ordered In0.25Ga0.75N in #156, holmium-on-indium substitution (HoIn), chemical potentials set by the host's decomposition products; r2SCAN with HSE06 band edges; formation energy with Fermi level at valence band top (charge 0): 0.93 eV
CsAg5Te3 in P42/mnm, Nd on Ag's site, site 4g at 0.18 0.82 0, in the growth that favours it most; r2SCAN+rVV10 with HSE06 band edges (remark: further charges may be stable); formation energy with Fermi level in mid gap: 1.57 eV
brownmillerite Sr2In2O5 in #46, native indium interstitial (In_i); DD-RSH-CAM (remark: further charges may be stable); transition level above valence band (+3/+1): 2.65 eV; transition level below conduction band (+3/+1): 0.91 eV; transition level above valence band (+1/0): 3.53 eV; transition level below conduction band (+1/0): 0.03 eV
BaHgSe2 in #26, lanthanum-on-mercury substitution (LaHg), 2b lattice site, (x, y, z) = (0.5, 0.14, 0.51), growth limit where this defect forms most easily; r2SCAN+rVV10 with HSE06 band edges (remark: further charges may be stable); formation energy with Fermi level in mid gap: 0.93 eV